Calculated properties

Na2TiMoO6 (P4/mmm) by DFT-PBE → lowest Γ-point phonon frequency excluding acoustic modes (imaginary reported as negative) -204.7 cm⁻¹